With HSE06, we obtain for a 2D sheet of InSiS3 a hole eff. mass (directional harmonic avg.) of 2.516 m_e. Calculations on HfZrSSe3 (space group Cm) with rVV10 yield a hole eff. mass (directional harmonic avg.) of 0.480 m_e, a Voigt–Reuss–Hill shear modulus of 23.00 GPa, an aggregate Young's modulus Y (VRH) of 56.90 GPa and a VRH Poisson's ratio of 0.237. Calculations on K2HfH6 (space group P-62m, no. 189) with WC yield a hole eff. mass (directional harmonic avg.) of 2.511 m_e. With rev-vdW-DF2, we obtain for a 2D sheet of ordered In0.5Ga0.5Se (space group C2/m, no. 12) (1L nanosheet) a hole eff. mass (directional harmonic avg.) of 2.586 m_e.